First-principles data

We ran r²SCAN on a neutral oxygen vacancy in K₃Na₉BiNb₃O₁₆ (space group No. 160) (O-rich) and found that its energy of formation is 2.41 eV. We ran r²SCAN on a neutral manganese vacancy in Mg₆VMn₃Fe₅H₃₀ (space group No. 1) (Mn-rich) and found that its energy of formation is 0.71 eV. We ran r2SCAN+rVV10 on a neutral sulfur vacancy in MgZrS₃ (space group No. 12) (S-rich) and found that its energy of formation is 3.55 eV. We ran r²SCAN on a neutral nitrogen vacancy in Li₁₈CaMg₂Hf₆Zr₆N₂₄ (space group No. 12) (N-rich) and found that its energy of formation is 3.21 eV. When a neutral selenium vacancy in LiSr₂AlAs₂Se (space group No. 10) (Se-rich) is calculated with r²SCAN, the energy of formation is 5.07 eV. When a neutral oxygen vacancy in Mg₂As₂O₇ (magnesium pyroarsenate) (space group No. 14) (O-rich) is calculated with r²SCAN, the energy of formation is 2.03 eV. When a neutral O vacancy in KFeGe3O8 (space group P-1) (O-rich) is calculated with r2SCAN+U, the energy of formation is 3.38 eV. We ran HSE06 on a neutral O vacancy in BaCa2(AsO4)2 (space group R-3) (O-rich) and found that its energy of formation is 2.37 eV. When a neutral selenium vacancy in Ca₃CdSe₄ (space group No. 139) (Se-rich) is calculated with r2SCAN+rVV10, the energy of formation is 3.43 eV. When a neutral O vacancy in Sr2NiO4 (space group I4/mmm) (O-rich) is calculated with r2SCAN+U, the energy of formation is 0.34 eV. When a neutral lithium vacancy in LiRh₃Ga₂ (space group No. 164) (Li-rich) is calculated with r²SCAN, the energy of formation is 2.03 eV. When a neutral zinc vacancy in Zn₂OH(OH) (space group No. 36) (Zn-rich) is calculated with r²SCAN, the energy of formation is 1.12 eV. When a neutral O vacancy in Li4TaNb3O12 (space group R3) (O-rich) is calculated with HSE06, the energy of formation is 6.14 eV. When a neutral selenium vacancy in LiSrYbAlSbSe₂ (space group No. 194) (Se-rich) is calculated with r²SCAN, the energy of formation is 5.19 eV. We ran r2SCAN+rVV10 on a neutral zinc vacancy in sphalerite (zinc sulphide) (Zn-rich) and found that its energy of formation is 4.62 eV. When a neutral nitrogen vacancy in Mg₃AsN (space group No. 74) (N-rich) is calculated with r²SCAN, the energy of formation is 4.34 eV. We ran r²SCAN on a neutral oxygen vacancy in Ba₇Nb₂₈O₄₃ (space group No. 10) (O-rich) and found that its energy of formation is 1.67 eV. When a neutral Hg vacancy in BaHgO2 (space group P63/mcm) (Hg-rich) is calculated with r2SCAN+rVV10, the energy of formation is 2.84 eV. We ran r²SCAN on a neutral selenium vacancy in PdPtSe₂ (space group No. 84) (Se-rich) and found that its energy of formation is 3.24 eV. When a neutral oxygen vacancy in layered lithium chromium oxide (O-rich) is calculated with r2SCAN+U, the energy of formation is 5.56 eV. When a neutral gold vacancy in Sc₂CuAu (space group No. 225) (Au-rich) is calculated with r²SCAN, the energy of formation is 2.47 eV. When a neutral oxygen vacancy in FeAl₇(BAs₄O₁₆)(AsO₄)₅ (space group No. 5) (O-rich) is calculated with r2SCAN+U, the energy of formation is 2.58 eV. We ran r²SCAN on a neutral N vacancy in ScTiN2 (space group Fd-3m) (N-rich) and found that its energy of formation is 3.86 eV. We ran r²SCAN on a neutral copper vacancy in Rb₆Cu₃MnTa₂Se₄S₈ (space group No. 70) (Cu-rich) and found that its energy of formation is 1.71 eV. We ran r2SCAN+U on a neutral manganese vacancy in Mg₃₅Mn₄GeO₄₀ (space group No. 8) (Mn-rich) and found that its energy of formation is 0.13 eV. When a neutral sulfur vacancy in CsY₂AsS₂ (space group No. 164) (S-rich) is calculated with r²SCAN, the energy of formation is 4.67 eV. We ran r²SCAN on a neutral oxygen vacancy in Ag₂BeSiO₄ (space group No. 7) (O-rich) and found that its energy of formation is 4.33 eV. When a neutral nitrogen vacancy in NaMgAlB₂₆C₆N₂₀ (space group No. 149) (N-rich) is calculated with r²SCAN, the energy of formation is 7.44 eV. We ran r2SCAN+U on a neutral oxygen vacancy in sarcopside-type nickel(II) phosphate (O-rich) and found that its energy of formation is 4.87 eV. We ran r²SCAN on a neutral zinc vacancy in Zn₂₅Be₂S₂₆ (space group No. 44) (Zn-rich) and found that its energy of formation is 0.55 eV. When a neutral lanthanum vacancy in Na₈La₁₀N₂S₁₇ (space group No. 8) (La-rich) is calculated with r²SCAN, the energy of formation is 5.92 eV. We ran r²SCAN on a neutral zinc vacancy in Ni₅PtZn₂ (space group No. 115) (Zn-rich) and found that its energy of formation is 2.12 eV.